Task: estimate the Boltzmann equation in r²SCAN result for CuHg2AlS4 (I-4).
Answer: share of the lattice thermal conductivity that is tunnelling between modes at 300 K by the Boltzmann equation in r2SCAN 13.77 %, ratio of the best direction's lattice thermal conductivity to the worst's at 300 K by the Boltzmann equation in r2SCAN 1.02, lattice thermal conductivity in its worst direction at 300 K by the Boltzmann equation in r2SCAN 0.85 W/(m K), mean width of the phonons, as a share of their frequency, at 300 K by the Boltzmann equation in r2SCAN 4.69 % and mean lattice thermal conductivity at 300 K by the Boltzmann equation in r2SCAN 0.86 W/(m K)